| Formula | Symmetry | Method | Result |
|---|---|---|---|
| BiO₂Tl | C2/c | GGA-PBE | volume 24.6 Å³ per atom |
| Na₃O₃RbSn | P-3 | r²SCAN | density 2.94 g/cm³; cohesive energy 3.44 eV/atom |